| Compound | Symmetry | System | Theory | Remark | Result |
|---|---|---|---|---|---|
| α-gallium sesquioxide | - | carbon-on-oxygen substitution | DFT-r2SCAN | - | nearest-neighbour C–O distance, charge state +6 1.29 Å; displacement of C from the lattice site in charge state +6 1.34 Å |
| AlN (wurtzite), In content 16.7% and Gd content 16.7% of cation sites | - | unstressed, one Al$_{32}$In$_8$Gd$_8$N$_{48}$ SQS, uniform polarity inversion across the flat-layer hexagonal state | DFT-r2SCAN | the same calculation in r2SCAN+rVV10 missed its lab check; real films switch at far lower fields | forward-switching intrinsic E$_c$, from the steepest gradient of the energy–polarization path 30.4 MV/cm; homogeneous-switching coercive field from the path's steepest slope, backward 31.3 MV/cm |
| hafnium(IV) oxide | Pca2$_1$ | lanthanum-on-hafnium substitution neighboring a carbon-on-oxygen substitution, charge 0, spin 1/2, on the O site with 4 Hf at a mean 2.18 Å, about C1 symmetry, nucleus: Hf with 7 O at 1.99 to 2.61 Å and 1 C at 2.14 Å, 2.14 Å from the atom with the most spin | DD-PBE0 on HSE06 geometries | the electron may be partly the host's own | site spin magnetisation (Voronoi-cell integration) 0.002 electrons |
| elemental rhodium | Fm$\bar{3}$m | random distribution of Ir on the Rh sublattice, 25.0 for every 100 atomic sites of the perfect crystal | r2SCAN on PBEsol geometries | - | approximate relative contribution of rhodium to the PDOS at E$_F$ 79 %; approximate relative contribution of iridium to the PDOS at E$_F$ 21 % |
| aqueous-phase conversion of [Co(C$_3$H$_2$O$_4$)(H$_2$O)$_4$]⁺ to [Co(C$_3$H$_2$O$_4$)(OH)(H$_2$O)$_3$] with release of H⁺ | - | ligand, in any protonation state: malonate | LC-ωPBE-D3(BJ)/SMD//B3LYP-D4 with no outer waters and a literature proton hydration energy | the same calculation in ωB97M-V/SMD missed its lab check; the method's mean absolute error on like measurements is 4.1 log units | −log K$_a$ at 25 °C 3.5 |
| gaseous TeHI | - | name: hydridoiodotellurium | G0W0@ωB97X-D3(BJ)//ωB97X-D3(BJ) | - | binding energy of occupied level 1, counted from the highest, with levels of like energy grouped 8.4 eV |
| second intermediate in the aqueous cleavage of the Si-O bond of Si(OH)3-OAl(OH)2(H2O) (a cluster model of a silicate of Al) by acid hydrolysis with H3O⁺ | - | 3 further explicit waters, etchant at 1 mol/L, associative path; at this point: adduct | ωB97M-V/SMD//B3LYP-D4 | - | Si(central)–O(leaving) Wiberg index 0.43 |
| amorphous InGaZnO_x (In/Ga/Zn molar ratio 1/3/2) | - | Ga atom (bonded to 4 O; 3.24 Å from the defect) at an O vacancy with one H 3.9 Å away (charge -1; as H on metal; the missing O was bonded to 2 Ga and 1 Zn; the metals nearest to the vacant site are Zn at 1.2 Å, Ga at 1.8 Å, Ga at 2.2 Å, Zn at 3.1 Å and Zn at 3.6 Å) | LAK on r2SCAN geometries | such values missed their lab check; a learned potential made the glass; metals trap two of the electrons, and in HSE06 such forms are almost never as stable as charge +1; includes a lasting rearrangement of the glass | ⁷¹Ga NMR quadrupolar coupling parameter C_Q -18.2 MHz |
| interstitial H near the interface of orthorhombic HfO2(100) on amorphous SiO2 | - | 1.0 Å into the amorphous SiO2 from interface 2, bonded to 1 O at charge +1, bonded to 1 Hf + 1 Si at charge -1 | DFT-HSE06 | one site in one model; a metastable level; the H stays a proton, with its electrons on the stack's own atoms; this method missed its lab check; includes rebonding | optical (0 → +1) transition level above the o-HfO$_2$ VBM 3.74 eV; lattice relaxation energy following the vertical 0 → +1 transition 1.76 eV; offset ΔQ of the potential energy minima in the configuration coordinate diagram, +1/0 6.9 amu^½ Å |
| 4H-carborundum | - | interstitial oxygen neighboring a magnesium-on-silicon substitution, 4H polytype, charge 0, on the C site with 4 Si at 1.88 to 1.90 Å and the Si site with 4 C at 1.88 to 1.89 Å, atom: O with 1 C at 1.32 Å, 1 Si at 1.67 Å and 1 Mg at 1.97 Å, part of the defect | PBEsol ΔSCF on r2SCAN geometries | such values missed their lab check; less sure, as charge may have moved towards the hole | ΔE$_B$(O 1s) relative to O_C (q = +2) -1.06 eV |
| Cd(H$_2$O)$_7$²⁺ + Br⁻ = CdBr(H$_2$O)$_5$⁺ + 2 H$_2$O (aqueous) | - | - | ωB97M-V/SMD//B3LYP-D4 with 12 explicit outer waters plus a DLPNO-CCSD(T) correction found without them | the same calculation in ωB97M-V/SMD missed its lab check; the method's mean absolute error on like measurements is 2.3 log units | log K for binding at 25 °C 4.5 |
| indium monophosphide | - | indium antisite on the phosphorus site, charge +1, spin 3/2, about Td symmetry, nucleus: In with 4 P at 2.55 to 2.57 Å, 6.49 Å from the atom with the most spin, mean of 12 alike | PBEsol on HSE06 geometries | the isotropic part lacks core polarization | indium-115 isotropic HFC constant 22.5 MHz; anisotropic ¹¹⁵In hyperfine interaction constant b (A∥ = a + 2b) 2.45 MHz |
| columbium carbide | Fm$\bar{3}$m | vacancy-assisted gallium migration, substitutional on the Nb site, paired with V_Nb | DFT-r2SCAN | not checked against measurements; activation energies built on it missed their lab check | migration barrier in all three dimensions 4.21 eV; maximum saddle-point energy of the dopant-moving jumps, with the lowest dopant–vacancy pair as zero 0.73 eV |
| amorphous InGaZnO_x (In/Ga/Zn molar ratio 1/1/4) | - | Zn atom (neighbours O at 2.00, 2.02 and 2.03 Å; H at 1.64 Å; nearest metal Zn at 2.86 Å; 1.64 Å from the defect) at interstitial H (charge -1; as H on metal; nearest metals Zn at 1.6 Å, Zn at 1.8 Å, Zn at 2.7 Å, Zn at 3.0 Å and Ga at 3.1 Å) | HSE06 ΔSCF on r2SCAN geometries | not checked against measurements; a learned potential made the glass; usually not the lowest form at this charge; without the cell's charged background, about 0.2 eV higher per unit of positive charge | Zn 2p core-level shift (CLS) from the mean Zn binding energy in the pristine film -0.09 eV |
| Si-terminated hexagonal MoSi$_2$(10$\bar{1}$1) with I in place of one Si atom 0.6 Å below the surface | - | off-site relaxation of I | RPBE on rescaled rev-vdW-DF2 geometries | the same calculation in rev-vdW-DF2 missed its lab check on pure metals | I_Si defect formation energy with chemical potentials fixed by gas-phase HI minus ½ H$_2$ for I and the elemental solid for Si -0.08 eV; segregation energy relative to the equivalent site 4.5 Å below the surface (negative if this site is favored) -5.09 eV |
| crystalline SiO$_2$ in the α-cristobalite form, (101) face, with 4.9 F atoms/nm² | - | ligand transfer F* + CF3COOH → CF3COO* + HF, which hands CF3COO to a top Si atom (originally bonded to 3 O and 1 F), cell area 1.63 nm² | r2SCAN+rVV10 | this method missed its lab check on barriers | ΔE‡ relative to the adsorbed state 1.19 eV; TS energy relative to separated reactants 0.66 eV; reverse barrier from the adsorbed products 0.06 eV; effective barrier including desorption, defined as the largest rise from any state to a later state 1.19 eV |